Simulation summary

When ordered Sr0.5Ca0.5CuO2 (space group P4/mmm, #123) is calculated with r²SCAN+U, the largest atomic magnetic moment is 0.54 μ_B, the saturation magnetic polarisation J_s is 0.00 T and the energy of the lowest non-ferromagnetic order relative to the ferromagnetic state is -137 meV per magnetic atom.
We ran DFT (r2SCAN) on MnAu3Al (space group P21/m) and found that its largest atomic magnetic moment is 4.14 μ_B, its saturation magnetic polarisation J_s is 0.00 T, its absolute value of the spin polarization at E_F is 0.00 % and its energy of the lowest non-ferromagnetic order relative to the ferromagnetic state is -16 meV per magnetic atom.